1. the reaction (CH3)3CNH2* → CH3C(CH2)(CH3)NH2* + H* on Ir(111) precovered with 3.1 acac per nm², 1.61 nm² cell, acac: acetylacetonate: optB88-vdW//rev-vdW-DF2 (remark: the same calculation in rev-vdW-DF2 missed its lab check on clean surfaces' barriers; the layer rearranges into a higher form than its reference, and a lower one may exist; the layer has a lower arrangement that the search missed; the search may have missed a lower arrangement of the layer) activation barrier from the adsorbed reactant 0.78 eV
2. Rh(Me-amd)(CO)$_2$* → Rh(CH$_3$NC(CH$_3$)NCH$_2$)(CO)$_2$* + H* on Rh(111) with 5.1 C$_2$H$_5$ nm⁻² preadsorbed, 1.57 nm² cell, Me-amd: N,N'-dimethylacetamidinate: rev-vdW-DF2 (remark: this method missed its lab check on clean surfaces' barriers; a ligand is bound by another atom than usual) activation barrier from the adsorbed reactant 1.07 eV
3. the reaction HI* → H* + I* on Mo(321) precovered with 6.3 I per nm², 1.11 nm² cell: optB88-vdW//rev-vdW-DF2 (remark: the same calculation in rev-vdW-DF2 missed its lab check on clean surfaces' barriers; an adsorbed state may be short-lived) activation barrier from the adsorbed reactant 0.10 eV
4. the reaction CH3CH2I* → C2H5* + I* on Ru(0001) precovered with 2.9 CH2CHCH2 per nm², 1.02 nm² cell: RPBE//rev-vdW-DF2 (remark: the program warned about an electronic state; the reactant is unbound in this method, so this means little) activation barrier from the adsorbed reactant 0.32 eV
5. the reaction AlI3* → AlI2* + I* on Al-terminated Al3Ti(110) precovered with 3.6 N(CH3)2 per nm², 1.4 nm² cell: r2SCAN+rVV10//rev-vdW-DF2 (remark: the same calculation in rev-vdW-DF2 missed its lab check on clean surfaces' barriers; the layer rearranges into a higher form than its reference, and a lower one may exist; the barrier may be too high, as the path starts above the reactants' lowest state; the saddle has no imaginary mode on a rigid slab) activation barrier from the adsorbed reactant 1.16 eV
6. the reaction HCl* → Cl* + H* on Ni/Si-terminated NiSi(111) precovered with 6.9 Cl per nm², 1.16 nm² cell: rev-vdW-DF2 (remark: this method missed its lab check on clean surfaces' barriers) activation barrier from the adsorbed reactant 0.63 eV, energy of the transition state relative to the gas-phase reactant 0.36 eV, energy of the transition state less that on the clean surface, both relative to the gas 0.58 eV
7. Hf(NH$_3$)I$_3$* → HfI$_3$* + NH$_3$* on Hf/N-terminated HfN(100): rev-vdW-DF2 (remark: this method missed its lab check) activation barrier from the adsorbed reactant 0.64 eV
8. reaction SiH3N(CH3)2* → N(CH3)2* + SiH3* on Si-terminated IrSi(011) (axes b < a < c) precovered with 2.5 CH2CHCH2 per nm², 1.57 nm² of surface per periodic cell: RPBE//rev-vdW-DF2 (remark: the layer rearranges into a higher form than its reference, and a lower one may exist; it may split as it lands; the path may rise further; only an estimate, as no saddle converged; the reactant is unbound in this method, so this means little) activation barrier from the adsorbed reactant 0.31 eV
9. dissociation of adsorbed HCHO into HCO* and H* on Al-terminated NiAl(100): optB88-vdW//rev-vdW-DF2 (remark: the same calculation in rev-vdW-DF2 missed its lab check) activation barrier from the adsorbed reactant 0.80 eV, energy of the transition state relative to the gas-phase reactant -2.02 eV
10. the reaction SiH3CH3* → CH3* + SiH3* on Si-terminated Mo3Si(110) precovered with 5.9 I per nm², 1.35 nm² cell: optB88-vdW//rev-vdW-DF2 (remark: the same calculation in rev-vdW-DF2 missed its lab check on clean surfaces' barriers; the layer rearranges into a higher form than its reference, and a lower one may exist) activation barrier from the adsorbed reactant 1.81 eV, energy of the transition state relative to the gas-phase reactant 1.51 eV
11. TaI$_4$* + NH$_2$* formation from Ta(NH$_2$)I$_4$* on the (10-11) plane of ε-TaN with a terminating N layer: RPBE//rev-vdW-DF2 (remark: the barrier may be far too high, as the path may not begin at the reactant's lowest pose; only an estimate, as no saddle converged) activation barrier from the adsorbed reactant 1.04 eV
12. Ta–F bond cleavage in TaF* on Al-terminated Al$_3$Ta(110) precovered to 9.3 C per nm², 1.4 nm² of surface per periodic cell: RPBE//rev-vdW-DF2 (remark: the surface itself rearranges; the layer rearranges into a lower form than its reference; an adsorbed state may be short-lived; the layer has a lower arrangement that the search missed; the barrier may be too high, as the path starts above the reactants' lowest state; the saddle has no imaginary mode on a rigid slab; counts from the reactant's rearranged layer; the top may be too high, as its layer is in a higher form than the reactant's; the search may have missed a lower arrangement of the layer; may include a further rebuilding of the surface; the barrier may be too low, as DFT didn't follow the whole path) activation barrier from the adsorbed reactant 1.70 eV